Simulation summary

1. monoclinic Cr3In2O8 (C2/m): r²SCAN+U (remark: has imaginary modes; without LO-TO splitting) highest zone-center phonon frequency 680 cm⁻¹